Computed values

- Ag<sub>3</sub>Pd(111) slab [No. 221], thickness t = 4.7 Å: EAM (force field) surface energy 1.03 J/m2
- half-Heusler HfNiSi(110) slab, thickness t = 8.1 Å: PET-OMat-S (machine-learned potential) surface energy 2.22 J/m2
- silica(110) slab [No. 82], thickness t = 6.3 Å: MACE-MPA-0 (machine-learned potential) (remark: doubtful) surface energy 1.59 J/m2 [measured: SiO2 (phase not stated): mean surface energy 0.287 J/m²]
- IrCoSi<sub>2</sub>(001) slab [No. 4], thickness t = 9.2 Å: PBE (remark: doubtful: it includes the strain energy of another functional's geometry) surface energy 1.45 J/m2
- Cd2SnO4 [Pbam], (010) surface, 14.9 Å film: PBEsol surface energy 0.96 J/m2
- silver subfluoride(11-20) slab [No. 164], thickness t = 7.2 Å: PET-MAD-S 1.6 (machine-learned potential) surface energy 0.76 J/m2
- HZO(010) slab [No. 11], thickness t = 3.6 Å: PBEsol surface energy 0.99 J/m2
- FeMoAs<sub>2</sub>(100) slab [No. 31], thickness t = 10.0 Å: r²SCAN (remark: doubtful: it includes the strain energy of another functional's geometry) surface energy 1.44 J/m2
- LiLaTiO4 [P4/nmm], (100) surface, 3.8 Å film: PBE surface energy 0.62 J/m2
- CuAlH<sub>4</sub>(100) slab [No. 65], thickness t = 5.9 Å: WC (remark: doubtful: it includes the strain energy of another functional's geometry) surface energy 0.90 J/m2
- hcp cobalt(0001) slab [No. 194], thickness t = 7.9 Å: EAM (force field) surface energy 1.97 J/m2 [measured: Co (β (HCP), P63/mmc): mean surface energy 2.1 J/m²]
- ilmenite-type zinc metastannate(0001) slab, thickness t = 9.4 Å: rigid-ion Morse (force field) surface energy 0.88 J/m2
- r-TiAl<sub>2</sub>(001) slab, thickness t = 6.0 Å: LDA (remark: doubtful: it includes the strain energy of another functional's geometry) surface energy 1.83 J/m2
- beta-AlGaO<sub>3</sub>(100) slab, thickness t = 20.9 Å: revPBE (remark: doubtful: it includes the strain energy of another functional's geometry) surface energy 0.66 J/m2
- Ge<sub>2</sub>Si<sub>5</sub>C(100) slab [No. 82], thickness t = 7.9 Å: PBE surface energy 1.34 J/m2
- AlBN<sub>2</sub>(11-20) slab [No. 156], thickness t = 7.1 Å: r2SCAN+rVV10 (remark: doubtful: it includes the strain energy of another functional's geometry) surface energy 1.44 J/m2
- MgCdSe<sub>2</sub>(11-20) slab [No. 160], thickness t = 4.3 Å: r²SCAN surface energy 0.39 J/m2
- NaTl-type LiZn(111) slab, thickness t = 17.8 Å: revPBE (remark: doubtful: it includes the strain energy of another functional's geometry) surface energy 0.80 J/m2
- α-Zr [P63/mmc], (10-10) surface, 16.5 Å film: PBEsol surface energy 1.82 J/m2 [measured: Zr (α (hcp), P63/mmc): mean surface energy 1.9 J/m²]
- galena (lead sulfide) [No. 225], (001) slab, thickness t = 14.7 Å: MACE-MPA-0 (machine-learned potential) surface energy 0.20 J/m2
- rubidium oxide(10-11) slab [No. 166], thickness t = 7.3 Å: PBE surface energy 0.16 J/m2
- Y2Hf2O7 [C2/m], (010) surface, 4.7 Å film: LDA (remark: doubtful: it includes the strain energy of another functional's geometry) surface energy 1.56 J/m2
- LuAuSn(110) slab [No. 216], thickness t = 4.6 Å: PBE (remark: doubtful: it includes the strain energy of another functional's geometry) surface energy 1.21 J/m2
- rock-salt sodium hydride(001) slab, thickness t = 12.0 Å: PET-MAD-S 1.6+D3(BJ) (machine-learned potential) surface energy 0.41 J/m2
- Pt<sub>2</sub>Rh(0001) slab [No. 164], thickness t = 6.8 Å: WC (remark: doubtful: it includes the strain energy of another functional's geometry) surface energy 1.93 J/m2
- Ga2Al3Sb5 [Cm], (010) surface, 6.6 Å film: PBE+D3(BJ) (remark: doubtful: it includes the strain energy of another functional's geometry) surface energy 0.72 J/m2
- Ta<sub>3</sub>MoCo<sub>2</sub>(110) slab [No. 42], thickness t = 6.4 Å: PBEsol surface energy 3.16 J/m2
- potassium hexafluorotitanate(10-10) slab [No. 164], thickness t = 4.9 Å: r2SCAN+D3(BJ)-ATM (remark: doubtful: it includes the strain energy of another functional's geometry) surface energy 0.34 J/m2
- Ti3Nb [I4/mmm], (100) surface, 8.0 Å film: PBE surface energy 1.71 J/m2
- Cs2Se3 [Cmc21], (100) surface, 4.1 Å film: PET-OMAD-S (machine-learned potential) surface energy 0.23 J/m2
- lead sulfite(010) slab [No. 11], thickness t = 8.0 Å: PBEsol surface energy 0.43 J/m2
- ScZn<sub>2</sub>(001) slab [No. 141], thickness t = 5.9 Å: LDA (remark: doubtful: it includes the strain energy of another functional's geometry) surface energy 1.15 J/m2